First-principles data

compound	symmetry	case	functional	result
SiO$_{2}$	P1, #1	Pd-for-Si substitution (site 2 of 4), 1/8 substitution	PET-OMat-S (machine-learned potential)	substitution energy 10.15 eV
La$_{2}$Ni$_{2}$Sn (100) surface	P4/mbm, #127	3.7 Å thick	DFT-r2SCAN	surface energy 1.06 J/m2